crystal; space group; case; theory; remark; isotropic ⁸⁷Sr hyperfine coupling constant [MHz]; b(⁸⁷Sr) (hyperfine convention A∥ = a + 2b) [MHz]
ordered Hf0.5Zr0.5O2; #7; C–Sr defect pair (C_O–Sr_Hf), polar orthorhombic phase, Hf and Zr in alternate (001) planes, charge -1, spin 1/2, on the O site with 2 Hf and 1 Zr at a mean 2.11 Å, about C1 symmetry, nucleus: Sr with 7 O at 2.36 to 3.06 Å and 1 C at 2.61 Å, part of the defect, 2.61 Å from the atom with the most spin; HSE06; the isotropic part lacks core polarization; 3.62; -0.71
ferroelectric orthorhombic hafnium oxide; -; Sr–Y defect pair (Sr_Hf–Y_Hf), charge 0, spin 1/2, about C1 symmetry, nucleus: Sr with 8 O at 2.33 to 2.86 Å, part of the defect, 2.47 Å from the atom with the most spin; r2SCAN on HSE06 geometries; "a lower, rearranged state exists; the electron may be partly the host's own; the isotropic part lacks core polarization"; 1.14; -0.60